Computed values

Cr3Si-type Mo3Si; GGA-PBE; DOS within ~0.2 eV of E_F 0.491 states/eV per atom